Computed values

We ran LAK on r2SCAN geometries on an O atom (bonded to 3 In and 1 Zn; 2.76 Å from the defect) at an O vacancy (charge +2; the missing O was bonded to 1 In and 2 Zn; nearest metals In at 2.2 Å, Zn at 2.4 Å, Zn at 2.5 Å, Ga at 2.7 Å and Ga at 2.8 Å) in amorphous InGaZnO4 (remark: such values missed their lab check; a learned potential made the glass) and found that its ¹⁷O C_Q is 2.96 MHz.